* sapphire (Al2O3), magnesium atom occupying an aluminum lattice site next to a nitrogen atom occupying an oxygen lattice site, charge +1, spin 1/2, about C1 symmetry, nucleus: Al with 5 O at 1.85 to 1.97 Å and 1 N at 1.93 Å, 1.93 Å from the atom with the most spin: hybrid DFT (HSE06) (remark: the isotropic part lacks core polarization) smallest-magnitude principal value of the ²⁷Al hyperfine tensor -21.4 MHz, principal ²⁷Al hyperfine coupling of second-largest magnitude -24.1 MHz, ²⁷Al principal hyperfine constant Aii (largest in magnitude) -24.6 MHz
* aluminum nitride AlN, oxygen atom occupying a nitrogen lattice site next to a zirconium atom occupying an aluminum lattice site, charge 0, spin 1, about Cs symmetry, nucleus: Al with 4 N at 1.85 to 1.90 Å, 3.33 Å from the atom with the most spin: hybrid DFT (HSE06) (remark: the ground state is unsure; the isotropic part lacks core polarization) smallest-magnitude principal value of the ²⁷Al hyperfine tensor 4.35 MHz, principal ²⁷Al hyperfine coupling of second-largest magnitude 4.85 MHz, ²⁷Al principal hyperfine constant Aii (largest in magnitude) 5.65 MHz